| Compound | Symmetry | Case | Functional | Remark | Surface energy per unit area [J/m2] |
|---|---|---|---|---|---|
| IrSiTe | C2/c | (110) surface | r2SCAN+rVV10 | - | 1.21 |
| PdNiSi2 | P2_1/m, No. 11 | (1 1 -1) surface plane, treated as non-magnetic | r2SCAN meta-GGA | - | 1.50 |
| ScTlO2 | R-3m, No. 166 | (10-17) surface plane | r2SCAN meta-GGA | may be polar | 0.61 |
| Sr2IrTaO6 | P21/c | (010) surface | r2SCAN meta-GGA | - | 1.76 |
| ZnBaOS | Cmcm, No. 63 | (1 5 0) surface plane | r2SCAN meta-GGA | - | 0.57 |
| MoGdN3 | C2/c, No. 15 | (2 2 -1) surface plane | r2SCAN meta-GGA | - | 1.29 |
| Cu2Mg2Sr2BaP4 | P-3, No. 147 | (11-21) surface plane | r2SCAN meta-GGA | - | 0.67 |
| BiAl8Zn8As7S8 | R3m, No. 160 | (0001) surface plane | r2SCAN meta-GGA | may be polar | 0.76 |
| La2SrO4 | Fd-3m, No. 227 | (2 1 1) surface plane | r2SCAN meta-GGA | may be polar | 0.97 |
| Pt2BP7F24 | R3m, No. 160 | (02-21) surface plane | r2SCAN+rVV10 | - | 0.12 |
| Ac3InN | Pm-3m | (100) surface | r2SCAN meta-GGA | - | 0.71 |
| Pt2ScLi | Fm-3m, No. 225 | (3 3 1) surface plane | r2SCAN meta-GGA | - | 1.43 |